First-principles data

| Formula | Space group | System | Theory | Remark | Result |
|---|---|---|---|---|---|
| TiWSTe3 | P3m1 | - | rev-vdW-DF2 | - | enthalpy of formation -0.5 eV atom⁻¹ |
| BrF3 | Cmc2_1 | +0.5% (001) biaxial strain | r2SCAN+D3(BJ) | - | m_h* (harmonic average over directions) 2.107 m₀ |
| NbFeLiO4 | Imma | uniaxially strained by +1.2% along [100] | PET-OMat-S (machine-learned potential) | - | energy relative to the unstrained structure 0.480 meV per atom; uniaxial stress σ (positive in tension) 1.045 GPa |
| AlIrRuTi | P4mm | uniaxially strained by -1% along [110] | DFT-PBEsol | - | average volume per atom 14 Å³/atom |
| Ti2ZrHfO8 | C222 | uniaxially strained by +1.5% along [010] | DFT-r2SCAN | doubtful | CBM effective mass 0.86 m₀ |
| HfSiC2 | P6_3mc | -0.75% (0001) biaxial strain | HSE06@PBE | - | calculated E_g (direct) 1.645 eV |
| AlCuTi2 | P4/mmm | +0.5% (001) biaxial strain | DFT (LDA) | - | DOS near E_F (about ±0.2 eV) 0.999 states/eV per atom |
| YSc5N6 | P-3m1 | - | PET-OMAD-S (machine-learned potential) | - | average volume per atom 12 Å³/atom |
| CuCrHfSe4 | P2/m | +1% uniaxial strain along [001] | DFT-PBEsol | - | maximum atom-resolved spin moment 2.812 μB; energy relative to the unstrained structure 0.424 meV per atom; uniaxial stress σ (positive in tension) 0.740 GPa |
| SnRuSr2O6 | I4/m | at a pressure of 5 GPa | optB88-vdW | - | magnetization M 0.2 μB/atom |
| Ga | I-43d | -0.5% biaxial strain in the (111) plane | DFT-PBE | - | DOS near E_F (about ±0.2 eV) 0.428 states/eV per atom; energy relative to the unstrained structure 0.013 meV per atom; average of the two in-plane principal stresses (tension taken as positive) -0.139 GPa |
| MgLi2 | Fd-3m | -1% biaxial strain in the (001) plane | DFT-PBEsol | - | average volume per atom 20 Å³/atom |
| Fe4PtNi3 | I4/mmm | - | DFT-PBEsol | - | DOS near E_F (about ±0.2 eV) 0.643 states/eV per atom; near-E_F spin polarization -34.48 %; maximum atom-resolved spin moment 2.632 μB |
| SnGeSb4Te8 | - | isolated sheet, both in-plane lattice constants changed by +4% | DFT (LDA) | - | conduction band minimum below the vacuum level 5.0 eV |
| layered hexagonal AlN | P6_3/mmc | initially P63/mmc | DFT-PBE | doubtful: it includes the strain energy of another functional's geometry | ΔE relative to the ZB phase 92.99 meV per atom |
| Al8P3As5 | Amm2 | - | GFN1-xTB (tight binding) | - | Θ_D (elastic) 371.7 K |
| VSeS | P-6m2 | - | PBE+D3(BJ) | - | softest optical mode frequency at q = 0 (negative if unstable) 20.07 1/cm |
| W2AlN3 | Immm | at 8 GPa | DFT-PBEsol | - | calculated VBM–CBM gap 0.0 eV |
| TiWTaN3 | P-6 | same cell size and shape as TaWMoN3 | DFT-PBEsol | - | mean NN distance 2.061 angstrom; avg. NN distance at the Ti site (6 neighbors) 2.138 angstrom |
| FePb2TeO6 | Fm-3m | - | DFT-PBE | - | calculated VBM–CBM gap 0.0 eV |
| Al2GaInO6 | Cm | uniaxially strained by -1% along [100] | MACE-MPA-0 (machine-learned potential) | - | average volume per atom 11 Å³/atom |
| PbSi2C3 | P3m1 | - | MACE-MPA-0 (machine-learned potential) | - | VRH shear modulus G 89.32 GPa; E_VRH 232.1 GPa; c11 322.2 GPa; c12 90.84 GPa; c13 133.7 GPa; c33 393.5 GPa |
| FeAlBi2O6 | R3 | - | SevenNet-l3i5 (machine-learned potential) | without LO-TO splitting | highest optical phonon frequency at Γ 637 1/cm |
| Mg3ZnSe4 | R-3m | +6.75% shear strain between [0001] and [1-100] | mBJ | - | calculated E_g (direct) 2.090 eV |
| PbSi2 | P3m1 | - | DFT (LDA) | - | average volume per atom 25 Å³/atom |
| GaScMg3O6 | R3m | shear strain of +0.75% between the [1-100] and [0001] directions | DFT-PBE | - | CBM effective mass 0.48 m₀ |
| cubic perovskite AlLaO3 | - | +2.4% (001) biaxial strain | PW91 | doubtful | m_h* (harmonic average over directions) 0.922 m₀ |
| ordered Ta0.5Nb0.5C | R-3m | at a pressure of 6 GPa | DFT-PBE | - | DOS near E_F (about ±0.2 eV) 0.327 states/eV per atom; mean carrier speed at the Fermi energy 7.654 10⁵ m/s |
| MnFeNi6 | Fm-3m | -2.25% biaxial strain in the (001) plane | DFT-PBE | - | DOS near E_F (about ±0.2 eV) 0.769 states/eV per atom; near-E_F spin polarization -30.74 %; maximum atom-resolved spin moment 3.035 μB |
| InGa2AlS6 | R3 | - | DFT-PBE | - | ρ 4.043 g/cm^3; mean NN distance 2.421 angstrom; lattice parameter a 6.289 angstrom; c-axis lattice parameter 17.03 angstrom; avg. NN distance at the S site (4 neighbors) 2.526 angstrom |
| Li3In | Fm-3m | - | DFT-PBEsol | - | DOS near E_F (about ±0.2 eV) 0.394 states/eV per atom; mean carrier speed at the Fermi energy 8.527 10⁵ m/s; VRH shear modulus G 15.59 GPa; E_VRH 39.18 GPa; c11 35.04 GPa; c12 22.74 GPa |
| In2AgIrBa | I4mm | uniaxially strained by -0.5% along [110] | DFT-r2SCAN | - | DOS near E_F (about ±0.2 eV) 0.568 states/eV per atom; energy relative to the unstrained structure 0.097 meV per atom; uniaxial stress σ (positive in tension) -0.198 GPa |